First-principles data

With r²SCAN+rVV10, we obtain for a 6-atom Cu cluster on Ru(0001), with a full layer of H in fcc hollows (energetically best mounded or standing shape) a closest Cu···Cu contact within the cluster of 2.30 Å, a minimum distance to surface H atoms of 1.88 Å, a net Bader charge of the cluster of 1.02 e, a cluster-projected net spin moment, Hirshfeld scheme of 0.0 μB and an E_adh (vs. isolated cluster at its as-adsorbed geometry, positive if bound) of 8.51 eV.
Calculations on the reaction HfCl4 → HfCl3* + Cl* at a full inhibitor layer of 2,2,6,6-tetramethyl-3,5-heptanedione (enol) (bound by Hthd → C11H19O2* + ½ H2; 1.3 per nm²), less one molecule per cell, on bare W(110) (1.48 nm² cell) with r²SCAN+rVV10 yield a Bader atomic charge of the W atom taking part in the reaction, at the transition state of 0.08 e, a Bader atomic charge of the Hf atom taking part in the reaction, at the transition state of 1.88 e and a Bader atomic charge of the Cl atom taking part in the reaction, at the transition state of -0.67 e.
With r²SCAN with semicore states, we obtain for an O atom (bonded to 2 In, 1 Ga and 1 Zn at 1.87 to 2.43 Å) in low-density non-crystalline InGaZnO₄ (mass density 5.53 g/cm³) (melt-quench model no. 4, without defects) (remark: such values missed their lab check; a learned potential made the glass) a ¹⁷O quadrupolar coupling constant C_Q of -2.72 MHz.
Calculations on layered hexagonal (held flat) AlN with Zr on 18.8% of the cation sites and compensating vacancies on 6.25% of the cation sites (stress-free, one quasi-random Al36Zr9N48 cell) with PBEsol (remark: not checked against measurements) yield a unit-cell edge length a of 3.393 Å and a cell parameter c of 4.285 Å.